DFT results

chalcopyrite GaAgTe$_{2}$, Li$_{\mathrm{Ga}}$, 1-in-8 replacement
functional: HSE06
remark: doubtful: it includes the strain energy of another functional's geometry
substitution energy E$_{sub}$: 0.91 eV

monoclinic Ga$_{2}$In$_{3}$P$_{2}$As$_{3}$ [Cm], Se$_{\mathrm{P}}$ (next to 2 Ga and 2 In), 1-in-6 replacement
functional: r²SCAN+rVV10+SOC
remark: doubtful: it includes the strain energy of another functional's geometry
substitution energy E$_{sub}$: 0.38 eV

tetragonal Nb$_{4}$TiC$_{4}$ [I4/m], O$_{\mathrm{C}}$, 1-in-16 replacement
functional: PBEsol
substitution energy E$_{sub}$: -2.19 eV

tetragonal Ru$_{3}$MoSi$_{2}$ [P4/mmm], Co$_{\mathrm{Ru}}$ (13-fold site), 1-in-12 replacement
functional: PBEsol
substitution energy E$_{sub}$: 0.31 eV

monoclinic Cd$_{6}$SSe$_{2}$Te$_{3}$ [Cm], Mg$_{\mathrm{Cd}}$ (site 5 of 6), 1-in-18 replacement
functional: PBEsol
substitution energy E$_{sub}$: -1.34 eV

Ni5Al2Ge [C2/m], Cu substituting for Al, 1 in 8
functional: HSE06
substitution energy E$_{sub}$: 0.97 eV

rhombohedral Ga$_{3}$InN$_{4}$ [R3m], Cd$_{\mathrm{In}}$, 1-in-4 replacement
functional: PBEsol
substitution energy E$_{sub}$: 1.93 eV

cubic Ni$_{4}$TiMg [F$\bar{4}$3m], Au$_{\mathrm{Ni}}$, 1-in-16 replacement
functional: PET-OMat-S (machine-learned potential)
substitution energy E$_{sub}$: 0.34 eV

monoclinic MoWV$_{2}$Si$_{8}$ [P2/m], Bi$_{\mathrm{Si}}$ (next to 1 Mo, 5 Si, 2 V and 2 W), 1-in-16 replacement
functional: r²SCAN+SOC
remark: doubtful: it includes the strain energy of another functional's geometry
substitution energy E$_{sub}$: 3.66 eV

chalcopyrite MgSiAs$_{2}$ [I$\bar{4}$2d], Te$_{\mathrm{Si}}$, 1-in-8 replacement
functional: MACE-MPA-0 (machine-learned potential)
substitution energy E$_{sub}$: 1.74 eV

tetragonal Cd$_{4}$BeTe$_{5}$ [I$\bar{4}$], Zn$_{\mathrm{Cd}}$, 1-in-12 replacement
functional: PET-OMat-S+D3(BJ) (machine-learned potential)
substitution energy E$_{sub}$: -0.03 eV

tetragonal SnAlMg$_{4}$ [P4/mmm], Hg$_{\mathrm{Al}}$, 1-in-4 replacement
functional: PET-OMat-S (machine-learned potential)
substitution energy E$_{sub}$: -0.82 eV

tetragonal NiPt$_{3}$Ti$_{4}$Ge$_{4}$ [P$\bar{4}$m2], Sb$_{\mathrm{Ge}}$ (4-fold site), 1-in-16 replacement
functional: BEEF-vdW
remark: doubtful: it includes the strain energy of another functional's geometry
substitution energy E$_{sub}$: 0.68 eV

A15 SnV$_{3}$, Cr$_{\mathrm{Sn}}$, 1-in-8 replacement
functional: WC
remark: doubtful: it includes the strain energy of another functional's geometry
substitution energy E$_{sub}$: 0.36 eV

hexagonal CuPdCa$_{2}$P$_{2}$ [P$\bar{6}$m2], Mg$_{\mathrm{Ca}}$, 1-in-18 replacement
functional: LDA
remark: doubtful: it includes the strain energy of another functional's geometry
substitution energy E$_{sub}$: 1.65 eV

Y2VO5 [C2/c], N substituting for O (site 2 of 5), 1 in 20
functional: r2SCAN
substitution energy E$_{sub}$: 2.65 eV

TaNiGa [P31m], Sn substituting for Ga, 1 in 9
functional: SG4
remark: doubtful: it includes the strain energy of another functional's geometry
substitution energy E$_{sub}$: 0.95 eV

rhombohedral Al$_{6}$C$_{3}$N$_{2}$ [R$\bar{3}$m], Se$_{\mathrm{C}}$ (6-fold site), 1-in-12 replacement
functional: HSE06
substitution energy E$_{sub}$: 2.71 eV

trigonal AlTa$_{2}$Zr$_{3}$C$_{2}$ [P3m1], Zn$_{\mathrm{Al}}$, 1-in-4 replacement
functional: HSE06
substitution energy E$_{sub}$: 0.81 eV

tetragonal Cd$_{5}$MgTe$_{6}$ [P$\bar{4}$m2], I$_{\mathrm{Te}}$ (site 1 of 3), 1-in-12 replacement
functional: r²SCAN+D4
substitution energy E$_{sub}$: 1.05 eV

trigonal TaHf$_{2}$S$_{5}$Te [P3m1], P$_{\mathrm{S}}$ (site 4 of 5), 1-in-20 replacement
functional: PET-MAD-S 1.6 (machine-learned potential)
remark: doubtful: it includes the strain energy of another functional's geometry
substitution energy E$_{sub}$: 2.52 eV

rhombohedral Zn₄SSeTe₂ [R3m], Br incorporated on the Se sublattice (site 2 of 2), on 1 of 6 sublattice sites
functional: HSE06
substitution energy E$_{sub}$: 1.69 eV

cubic Cu$_{3}$SrO$_{4}$ [Pm$\bar{3}$n], Ga$_{\mathrm{Cu}}$, 1-in-12 replacement
functional: optB88-vdW
remark: doubtful: it includes the strain energy of another functional's geometry
substitution energy E$_{sub}$: -1.67 eV

triclinic Ga$_{4}$Ag$_{8}$Sr [P$\bar{1}$], Cu$_{\mathrm{Ag}}$ (10-fold site), 1-in-16 replacement
functional: PBEsol
substitution energy E$_{sub}$: 0.14 eV